Compound & Case & Functional & Remark & Lowest unoccupied orbital energy of the slab on the vacuum scale after the step, once any gaseous product has left [eV] \\
\hline
amorphous SiO$_2$ surface with 4.1 OH groups per square nanometer & reaction O-H* + O-SiHMe(OEt)* → (O)2SiHMe* + EtOH (later ligand exchange; following O-H* + SiHMe(OEt)2 → O-SiHMe(OEt)* + EtOH; the grafted Si is bonded to one O of the surface), simulation cell of area 1.45 nm² & HSE06-D3(BJ)//r²SCAN+rVV10 & one patch of a glass that a learned potential made; the reference surface relaxed to a lower form & -1.60 \\